Simulation summary

formula & space group & case & method & remark & energy of formation [eV/atom] \\
\hline
Ga4NAs2Sb & I-42m & - & PET-OMat-S+D3(BJ) (machine-learned potential) & - & -0.2 \\
Tc2NaKCl12 & R-3m & - & DFT-PBEsol & - & -0.9 \\
Ga2Mg5Ca & Immm & - & BLYP & doubtful: it includes the strain energy of another functional's geometry & -0.2 \\
Zn3Fe3NbZr5 & Cmm2 & - & SevenNet-0 (machine-learned potential) & - & -0.2 \\
Co2Mn2SiGe & Pmn2_1 & - & PET-OMat-S (machine-learned potential) & - & -0.3 \\
Pd6BC & P312 & - & DFT-PBEsol & - & -0.1 \\
Al2MoZr3N2 & P3m1 & - & BEEF-vdW & doubtful: it includes the strain energy of another functional's geometry & -0.8 \\
Zn3Cd3Se5Te & Cm & - & MS0 & doubtful: it includes the strain energy of another functional's geometry & -0.6 \\
TiTaW4 & Cmmm & - & DFT (LDA) & doubtful: it includes the strain energy of another functional's geometry & -0.1 \\
Sr4Pd4Au4As4BiSb3 & I4mm & - & r2SCAN+SOC & doubtful: it includes the strain energy of another functional's geometry & -0.7 \\
Cu2SiS2Se & Imm2 & - & DFT-r2SCAN & - & -0.5 \\
AlGa2NP2 & I-4m2 & - & DFT-HSE06 & - & -0.4 \\
FeCd4OTe3Se & P1 & - & DFT-PBEsol & - & -0.4 \\
NiMnCaP2 & I-4m2 & - & DFT-r2SCAN & doubtful: it relaxed to a cell whose proportions differ from the given one's by over 8% & -0.8 \\
In3AuCo2Ni4 & Pm & - & DFT-r2SCAN & - & 0.1 \\
Hg4S2SeTe & Amm2 & - & r2SCAN+D3(BJ) & doubtful: it includes the strain energy of another functional's geometry & -0.2 \\
MoWS3Te & Cm & - & rev-vdW-DF2 & - & -0.8 \\
AlIn2Sr2 & C2/m & - & MACE-MPA-0 (machine-learned potential) & - & -0.4 \\
Fr2Sb2As & Fmmm & - & DFT-PBEsol & - & -0.3 \\
Fe4Ir & I4/m & - & PET-OMat-S (machine-learned potential) & - & 0.0 \\
Ir2SrSi2 & I4/mmm & - & BLYP & doubtful: it includes the strain energy of another functional's geometry & -0.8 \\
Tl2SrO2 & R-3m & atomically thin sheet, layer number N = 1 & r2SCAN+D3(BJ) & - & -1.6 \\
HfTaSnSe6 & Cm & sheet, 1 layer & TM & doubtful: it includes the strain energy of another functional's geometry & -0.8 \\
LaO2 & Immm & - & DFT-HSE06 & - & -2.9 \\
Bi2Pd4Ca3 & C2/m & - & DFT-HSE06 & doubtful: it includes the strain energy of another functional's geometry & -0.8 \\
AgSn4Sb5 & I4/mmm & - & r2SCAN+SOC & doubtful: it includes the strain energy of another functional's geometry & 0.1 \\
Al6Cu2RuW & Amm2 & - & DFT (LDA) & doubtful: it includes the strain energy of another functional's geometry & -0.2 \\
Ni7IrGeSi7 & Pm & - & MACE-MPA-0 (machine-learned potential) & - & -0.5 \\
HfNa2I6 & R-3 & - & DFT-r2SCAN & doubtful: it includes the strain energy of another functional's geometry & -1.4 \\
Tl2LaAcTe2Se2 & P2/m & - & SevenNet-l3i5 (machine-learned potential) & - & -1.3 \\
Ga3In4Te6Se & P-1 & - & DFT-PBEsol & - & -0.3 \\
SnScY & P4/nmm & - & DFT-HSE06 & doubtful: it includes the strain energy of another functional's geometry & -0.8 \\